Simulation summary

We ran SevenNet-0 (machine-learned potential) on monoclinic Sc2CuNi5Ge (Cm, #8) and found that its B0 is 139 GPa.
When Zr2NiAu3Al2 (P3m1) is calculated with GGA-PBEsol, the B0 is 155 GPa.
We ran MACE-MPA-0 (machine-learned potential) on monoclinic Ni4Au2CuAgPb8 (C2/m, #12) and found that its B0 is 60 GPa.
We ran MEAM (force field) on rhombohedral Co2Ni3 (R-3m, #166) and found that its B0 is 215 GPa.
When tetragonal Al3GaP2As2 (I4/mmm, #139) is calculated with GGA-PBEsol, the B0 is 97 GPa.
We ran r2SCAN meta-GGA on triclinic CuAgAl2S3Te (P1, #1) and found that its B0 is 68 GPa.
We ran HSE06 hybrid DFT on monoclinic Y4SiPTeSe (P2/m, #10) and found that its B0 is 74 GPa.
We ran GGA-PBEsol on Co2Hf3Si4 (C2/m) and found that its B0 is 179 GPa.
When trigonal La2Au6Al (P-3m1, #164) is calculated with SevenNet-l3i5 (machine-learned potential), the B0 is 92 GPa.
We ran GGA-PBEsol on monoclinic AgTeI (C2/m, #12) and found that its B0 is 25 GPa.
We ran vdW-DF3-opt2 on orthorhombic AlGaBi2O8 (Immm, #71) and found that its B0 is 168 GPa.
We ran MACE-MPA-0 (machine-learned potential) on NbFe4Pt5 (P4/mmm) and found that its B0 is 217 GPa.
When monoclinic Cd3Zn2Te3Se2 (Cm, #8) is calculated with GGA-PBEsol, the B0 is 48 GPa.
When Cd3Al2GaBi3Te3 (Cm) is calculated with GGA-PBEsol, the B0 is 42 GPa.
When Fe2HfF8 (I-42m) is calculated with GGA-PBEsol, the B0 is 120 GPa.
We ran GGA-PBEsol on tetragonal YNb2Ru3 (P4/mmm, #123) and found that its B0 is 167 GPa.
When tetragonal TiNb2Mo3 (P4/mmm, #123) is calculated with PET-OMat-S (machine-learned potential), the B0 is 190 GPa.
We ran GGA-PBEsol on hexagonal Mg4IrPtIn2 (P-6m2, #187) and found that its B0 is 92 GPa.
We ran GGA-PBEsol on tetragonal Ti2Pd2Ag (P4/mbm, #127) and found that its B0 is 154 GPa.
When Ca2RhF8 (C2/m) is calculated with GGA-PBEsol, the B0 is 68 GPa.
When tetragonal IrIn2O6 (P42/mnm, #136) is calculated with GGA-PBEsol (remark: doubtful), the B0 is 180 GPa.
We ran r2SCAN meta-GGA on SrScAu2Zn2 (C2/m) and found that its B0 is 69 GPa.
We ran PET-OMAD-S (machine-learned potential) on rhombohedral Y4RuIr2 (R-3m, #166) and found that its B0 is 102 GPa.
We ran r2SCAN meta-GGA on orthorhombic Hf2ZrNi4Si4 (Immm, #71) and found that its B0 is 186 GPa.
When CoNi3Cu4 (Fmm2) is calculated with PET-OMat-S (machine-learned potential), the B0 is 172 GPa.
When cubic V2MoFe (Fm-3m, #225) is calculated with PET-OMat-S (machine-learned potential), the B0 is 205 GPa.
We ran r2SCAN meta-GGA on monoclinic FrK2Ag2AuBi2 (C2/m, #12) and found that its B0 is 19 GPa.
We ran rVV10 on rhombohedral VMn3Te8 (R-3m, #166) and found that its B0 is 33 GPa.
We ran PET-OMAD-S (machine-learned potential) on tetragonal Ag2HgSiS4 (I-42m, #121) and found that its B0 is 65 GPa.
We ran MACE-MPA-0 (machine-learned potential) on tetragonal Ag9Cu (P4/m, #83) and found that its B0 is 85 GPa.
We ran SevenNet-0 (machine-learned potential) on monoclinic Mg2Zn2SnSiO8 (C2/m, #12) and found that its B0 is 149 GPa.
We ran GGA-PBEsol on triclinic MoFe4 (P-1, #2) and found that its B0 is 231 GPa.